DFT results

| crystal | space group | method | result |
|---|---|---|---|
| SnAl5CaBa4 | P-6m2 | DFT-r2SCAN | nearest neighbours (Al–Al) 2.71 Å; nearest neighbours (Ba–Al) 3.44 Å; nearest neighbours (Ca–Sn) 3.44 Å |
| Ni7Co | P-6m2 | DFT-r2SCAN | nearest neighbours (Co–Ni) 2.46 Å; nearest neighbours (Ni–Ni) 2.46 Å |
| GaHf6N3 | P21/m | DFT-r2SCAN | nearest neighbours (Hf–N) 2.18 Å; nearest neighbours (Ga–Hf) 2.71 Å |
| Pt8PdCaSr2 | R-3m | DFT-r2SCAN | nearest neighbours (Pt–Pt) 2.67 Å; nearest neighbours (Pd–Pt) 2.77 Å; nearest neighbours (Ca–Pt) 3.14 Å; nearest neighbours (Sr–Pt) 3.14 Å |
| Sr2BiAlO6 | P21/c | DFT-r2SCAN | nearest neighbours (Al–O) 1.93 Å; nearest neighbours (Bi–O) 2.09 Å; nearest neighbours (Sr–O) 2.53 Å |
| MoCdTlF6 | P-31c | r²SCAN+U | nearest neighbours (Mo–F) 2.07 Å; nearest neighbours (Cd–F) 2.25 Å; nearest neighbours (Tl–F) 2.78 Å |
| Sc4Cu3Ba3O12 | I4/mcm | r²SCAN+U | nearest neighbours (Cu–O) 1.95 Å; nearest neighbours (Sc–O) 2.04 Å; nearest neighbours (Ba–O) 2.68 Å |
| ZnNa2AsH | P2_1/m | DFT-r2SCAN | nearest neighbours (Zn–H) 1.71 Å; nearest neighbours (Zn–As) 2.49 Å; nearest neighbours (Na–H) 2.50 Å |
| MnTiV4O12 | C2 | r²SCAN+U | nearest neighbours (V–O) 1.68 Å; nearest neighbours (Ti–O) 1.90 Å; nearest neighbours (Mn–O) 2.12 Å |
| Al3ZnZr2 | R-3m | DFT-r2SCAN | nearest neighbours (Zn–Al) 2.62 Å; nearest neighbours (Zr–Al) 3.07 Å |
| Al2ZnY8 | C2/m | DFT-r2SCAN | nearest neighbours (Y–Zn) 2.96 Å; nearest neighbours (Y–Al) 3.08 Å |
| CdRbCsH4 | Cmcm | DFT-r2SCAN | nearest neighbours (Cd–H) 1.82 Å; nearest neighbours (Cs–H) 2.95 Å; nearest neighbours (Rb–H) 3.01 Å |
| PdIr2Y5 | I4/mcm | DFT-r2SCAN | nearest neighbours (Y–Ir) 2.84 Å; nearest neighbours (Y–Pd) 3.20 Å |
| Sm3CeN4 | Cmmm | DFT-r2SCAN | nearest neighbours (Ce–N) 2.49 Å; nearest neighbours (Sm–N) 2.52 Å |
| CaFeSn(PO4)3 | R3c | r²SCAN+U | nearest neighbours (P–O) 1.51 Å; nearest neighbours (Fe–O) 1.94 Å; nearest neighbours (Sn–O) 2.00 Å; nearest neighbours (Ca–O) 2.34 Å |
| Ba2SrPt9 | R-3m | DFT-r2SCAN | nearest neighbours (Pt–Pt) 2.67 Å; nearest neighbours (Sr–Pt) 3.20 Å; nearest neighbours (Ba–Pt) 3.22 Å |
| GaIrNiTi | I-4m2 | DFT-r2SCAN | nearest neighbours (Ni–Ga) 2.63 Å; nearest neighbours (Ti–Ir) 2.63 Å; nearest neighbours (Ti–Ni) 2.63 Å |
| ZrPuBa2O6 | Fm-3m | r²SCAN+U | nearest neighbours (Zr–O) 2.10 Å; nearest neighbours (Pu–O) 2.21 Å; nearest neighbours (Ba–O) 3.05 Å |
| Sn2Au3Pd2 | C2/m | DFT-r2SCAN | nearest neighbours (Au–Au) 2.71 Å; nearest neighbours (Pd–Sn) 2.81 Å; nearest neighbours (Pd–Au) 2.86 Å |
| LuNa9Si4S12 | C2 | DFT-r2SCAN | nearest neighbours (Si–S) 2.10 Å; nearest neighbours (Lu–S) 2.73 Å; nearest neighbours (Na–S) 2.75 Å |
| BiAuPtBaSb | P2_1/m | r²SCAN+rVV10 | nearest neighbours (Pt–Sb) 2.69 Å; nearest neighbours (Pt–Bi) 2.78 Å; nearest neighbours (Au–Bi) 2.89 Å; nearest neighbours (Ba–Au) 3.41 Å |
| Al4Au8La | I4/mmm | DFT-r2SCAN | nearest neighbours (Au–Al) 2.70 Å; nearest neighbours (La–Au) 3.06 Å |
| ScCuRbBr6 | P1 | r²SCAN+rVV10 | nearest neighbours (Cu–Br) 2.43 Å; nearest neighbours (Sc–Br) 2.52 Å; nearest neighbours (Rb–Br) 3.36 Å |
| Pt2NiV | P4/mmm | DFT-r2SCAN | nearest neighbours (Ni–Pt) 2.66 Å; nearest neighbours (V–Pt) 2.66 Å |
| CuDySi | P6_3/mmc | DFT-r2SCAN | nearest neighbours (Cu–Si) 2.37 Å; nearest neighbours (Dy–Cu) 3.03 Å |
| Ba9In3N2 | P63/mmc | DFT-r2SCAN | nearest neighbours (Ba–N) 2.62 Å; nearest neighbours (Ba–In) 3.93 Å |
| GaTaTi2C2 | P6_3/mmc | DFT-r2SCAN | nearest neighbours (Ti–C) 2.10 Å; nearest neighbours (Ta–C) 2.24 Å; nearest neighbours (Ti–Ga) 2.80 Å |
| ZnPtHf2 | P4/mmm | DFT-r2SCAN | nearest neighbours (Hf–Pt) 2.85 Å; nearest neighbours (Hf–Zn) 2.86 Å |
| ZnLiNaF4 | Cmcm | DFT-r2SCAN | nearest neighbours (Li–F) 1.83 Å; nearest neighbours (Zn–F) 1.88 Å; nearest neighbours (Na–F) 2.26 Å |
| Zr2GeAs3 | P-4m2 | DFT-r2SCAN | nearest neighbours (Ge–As) 2.63 Å; nearest neighbours (Zr–As) 2.79 Å |
| ZnIrCaGe | R3m | DFT-r2SCAN | nearest neighbours (Ir–Ge) 2.47 Å; nearest neighbours (Ir–Zn) 2.61 Å; nearest neighbours (Ca–Ir) 2.97 Å |
| Sr2SnGeN | P21/m | r²SCAN+rVV10 | nearest neighbours (Ge–N) 1.87 Å; nearest neighbours (Sr–N) 2.49 Å; nearest neighbours (Sn–Ge) 2.65 Å |